Calculations on tetragonal Fe-Pt compound Fe<sub>2</sub>Pt<sub>3</sub> (I4/mmm) with DFT (PBEsol) yield a magnetic moment per atom of 1.36 μB/atom. With DFT (PBEsol), we obtain for orthorhombic Co-Ni-Pd compound CoNiPd (Imm2) a magnetic moment per atom of 0.94 μB/atom.